First-principles data

r2SCAN run on amorphous In-Ga-Zn oxide (In:Ga:Zn = 4:2:3), O atom (bonded to 4 In; 3.23 Å from the defect) at an O vacancy (charge +2; the missing O was bonded to 2 In, 1 Ga and 1 Zn; nearest metals Zn at 1.8 Å, Ga at 2.5 Å, In at 2.6 Å, In at 2.7 Å and Zn at 3.5 Å) (remark: not checked against measurements; a learned potential made the glass; the structure isn't a minimum in HSE06; without the cell's charged background, about 0.2 eV higher per unit of positive charge; with the core hole its sign may differ) finished: initial-state ΔBE(O 1s) vs. the O mean in the defect-free film = 0.10 eV, initial-state chemical shift of the O 1s XPS binding energy from the same atom's defect-free value = -0.26 eV
HSE06 ΔSCF on r2SCAN+rVV10 geometries run on bare Ge(100), with buckled dimers (p(2×2)), C atom (in CH3; bonded to 3 H, and to Ge of the surface) of reacted AlMe3 (split into C2H6Al (on Ge) and CH3 (on Ge)), coverage 0.78 per nm² (remark: its lab check passed, but had no case like this; other products may be lower) finished: C 1s XPS binding energy referred to the vacuum level of the surface before adsorption and calibrated to a single measured peak = 288.56 eV
transition-state theory on r2SCAN+rVV10 run on amorphous SiBCN with 8% H (modelled as Si28B24N54C8H10), one H2O molecule, at one cell's bottleneck, centred 1.7 Å from the nearest atom of the undisturbed glass, closest contact O to B 1.63 Å (remark: not checked against measurements; the glass is a bond-switching model; for the intact gas, which may also react with the glass; the gas only turns or shifts at the saddle; uncertain by an order of magnitude or more; a real film may be far more permeable) finished: log_10 of the 200 °C dilute-gas permeability through that cell, expressed in mol s⁻¹ m⁻¹ Pa⁻¹ = -18.8, log_10 of the 400 °C dilute-gas permeability through that cell, expressed in mol s⁻¹ m⁻¹ Pa⁻¹ = -17.9
r2SCAN run on amorphous In-Ga-Zn oxide (In:Ga:Zn = 2:3:1), Ga atom (bonded to 5 O; 3.49 Å from the defect) at an O vacancy (charge 0; the missing O was bonded to 1 In and 2 Ga; nearest metals In at 1.4 Å, Ga at 2.0 Å, Ga at 2.5 Å, Zn at 3.5 Å and Ga at 3.5 Å) (remark: such values missed their lab check; a learned potential made the glass) finished: ⁷¹Ga NMR quadrupolar coupling parameter C_Q = -20.8 MHz, η (EFG) = 0.40
PBEsol ΔSCF on r2SCAN+rVV10 geometries run on bare C54-phase TiSi2(001), C atom (bonded to 3 H and C) of intact adsorbed BuSH, surface coverage 0.64 nm⁻² (remark: not checked against measurements; the thin slab distorts; the surface is metastable, as it has a lower form) finished: core-level C 1s binding-energy shift (relative to C bonded to 3 H and C in gaseous BuSH, after adding the adsorbate-free surface's work function) = -1.47 eV
r2SCAN-D4//ωB97X-D3(BJ) run on the gas-phase dissociative electron attachment e⁻ + LaCl3(OMe2) → LaCl2(OMe2)⁻ + Cl (remark: not checked against measurements) finished: thermochemical threshold at 0 K = 4.84 eV
r2SCAN run on non-crystalline InGaZnO4, O atom (bonded to 2 In and 1 Ga; 3.72 Å from the defect) at an O vacancy holding one H (charge +1; as H on metal; the missing O was bonded to 1 In, 1 Ga and 2 Zn; nearest metals Ga at 1.9 Å, In at 2.3 Å, Zn at 2.6 Å, Zn at 3.1 Å and In at 3.6 Å) (remark: not checked against measurements; a learned potential made the glass; includes a lasting rearrangement of the glass; without the cell's charged background, about 0.2 eV higher per unit of positive charge; with the core hole its sign may differ) finished: initial-state ΔBE(O 1s) vs. the O mean in the defect-free film = -0.02 eV, initial-state chemical shift of the O 1s XPS binding energy from the same atom's defect-free value = -0.01 eV
transition-state theory on rev-vdW-DF2//r2SCAN+rVV10 run on Cu2O(100) with 5.6 bridging OH per nm² (a model of copper's native oxide), reaction [C5H7O2]* + HfCl4 → Cl* + [C5H7O2]HfCl3* at a full inhibitor layer of acetylacetone (enol) (bound by Hacac + OH* → C5H7O2* + H2O; 2.8 per nm²), 1.43 nm² cell, gas at 10 Pa (remark: not checked against measurements; from a constrained structure, not a true saddle; with estimated vibrations) finished: Arrhenius activation energy Ea with the adsorbed state as initial state, T = 250 °C = 0.42 eV, decadic logarithm of the rate coefficient in s⁻¹ for reaction out of the adsorbed state at 250 °C = 7.9, log10 of forward reaction events per site per second at 250 °C, disregarding the reverse reaction = -2.7
LDA run on antipolar orthorhombic (Pbca) ZrO2 doped with 3.12 cat.% Sr, charge-compensated by oxygen vacancies on 1.56% of the O sites, epitaxially strained to the (111) plane of the polar phase at 0% biaxial strain, in its own lowest-energy orientation, single Zr31SrO63 SQS (remark: not checked against measurements) finished: computed electronic band gap (counting any defect levels) = 3.7 eV
HSE06 run on wurtzite AlN [P63mc, #186], point defect H_{N}, μi = μi(pure element) for every species (remark: not checked against measurements) finished: defect formation enthalpy with the Fermi energy at midgap = 5.23 eV, favoured charge state with the Fermi energy at the middle of the band gap = 2 e, charge-state +2 formation energy (EF at the VB maximum) = -0.37 eV, charge-state 0 formation energy (EF at the VB maximum) = 5.96 eV, charge-state -1 formation energy (EF at the VB maximum) = 10.81 eV, charge-state -2 formation energy (EF at the VB maximum) = 15.99 eV
rev-vdW-DF2 run on the reaction C2H5* → CH3CH* + H* on Ni(111) finished: C-H bond length in the transition state (breaking bond) = 1.61 angstrom, abs(ν_imag) at the TS, rigid slab = 863 cm⁻¹, net charge on the adsorbate at the saddle point (Bader partitioning) = -0.31 e, zero-point energy correction to the forward activation energy = -0.14 eV
HSE06 on r2SCAN geometries run on amorphous indium gallium zinc oxide with an atomic ratio of In:Ga:Zn = 2:2:1, O atom (bonded to 1 In, 1 Ga and 2 Zn; 3.38 Å from the defect) at interstitial H (charge +1; as a hydroxyl; nearest metals Ga at 2.4 Å, Zn at 2.5 Å, Ga at 2.5 Å, Ga at 2.8 Å and In at 2.9 Å) (remark: such values missed their lab check; a learned potential made the glass; includes a lasting rearrangement of the glass) finished: ¹⁷O C_Q = 3.66 MHz